Calculated properties

r2SCAN+rVV10 run on NbTeF2 in P21/m finished: volume = 18 Å^3/atom
r2SCAN run on Ca₂CuIn in P3̄m1 finished: volume = 25 Å^3/atom
r2SCAN+rVV10 run on MgVSe₂ in Pmma finished: volume = 19 Å^3/atom
r2SCAN run on Li₂Fe₂Ru₂O₉ in P3̄c1 finished: volume = 10 Å^3/atom
r2SCAN+rVV10 run on La₂ZnNiS₆ in Pmc2₁ finished: volume = 19 Å^3/atom
r2SCAN run on HoFe2Ge2 in I4/mmm finished: volume = 16 Å^3/atom
r2SCAN run on Li₂Fe₃Si₃ in P4/nmm finished: volume = 14 Å^3/atom
r2SCAN+rVV10 run on ZrO(C2O4) in Cccm finished: volume = 14 Å^3/atom
r2SCAN+rVV10 run on HfTiSbSe₆ in P2₁/m finished: volume = 25 Å^3/atom
r2SCAN+rVV10 run on RuV₂O₇ in Pnna finished: volume = 10 Å^3/atom
HSE06 run on NaCoO₂ in Pna2₁ finished: volume = 13 Å^3/atom
r2SCAN run on Al₃VO₇ in R3 finished: volume = 10 Å^3/atom
PBEsol run on Co₄Pd₆Pt₄Be in I4/mmm finished: volume = 13 Å^3/atom
r2SCAN run on Nb₅Ru₄B in Pm finished: volume = 15 Å^3/atom
r2SCAN run on ZnGeSiO₅ in P2/c finished: volume = 15 Å^3/atom
r2SCAN run on Y₂PtO₅ in C2/c finished: volume = 15 Å^3/atom